Computed values

| formula | symmetry | functional | computed bandgap [eV] |
|---|---|---|---|
| hexagonal Ti2MnCo3 | P6_3/mmc | r2SCAN | 0.00 |
| triclinic AgC2N2H4S | P-1 | HSE06 | 4.31 |
| tetragonal CaMgHgF6 | P4_2nm | HSE06 | 5.00 |
| KLa2AgS4 | Cmcm | r2SCAN+rVV10 | 1.80 |
| Ba9Nb2(N3)N9 | P-1 | HSE06 | 2.20 |
| HfMn4Ge6 | Fmm2 | HSE06 | 0.00 |
| monoclinic Sr2Au2Zn3 | C2/m | r2SCAN | 0.00 |
| cubic TlPd3O4 | Fm-3m | HSE06 | 2.64 |
| tetragonal Sr3TiRuO7 | I4mm | HSE06 | 0.00 |
| orthorhombic Sc3MoO7 | C222_1 | HSE06 | 1.28 |
| monoclinic Rb3Ba2RhO6 | C2/m | HSE06 | 1.50 |
| trigonal Sb2Se2BrCl | P3m1 | HSE06 | 1.31 |